First-principles data

Within HSE06, Ag6NiRh2Au3 [Cmmm] is found to have a formation energy of 0.1 eV/atom.